Ru(Me-amd)2(CO)2 adsorbed on Ru(0001) precovered with 1.9 Me-amd per nm², 1.59 nm² cell, Me-amd: N,N'-dimethylacetamidinate by rev-vdW-DF2 → minimum Ru(ads)-Ru(surf) bond distance 2.73 angstrom, d(N_ads–Ru_surf), shortest 2.12 angstrom, d(H_ads–Ru_surf), shortest 2.00 angstrom, d(C_ads–Ru_surf), shortest 1.98 angstrom, length of the longest C-N bond within the adsorbed species 1.47 angstrom, C–C bond length in the adsorbate 1.51 angstrom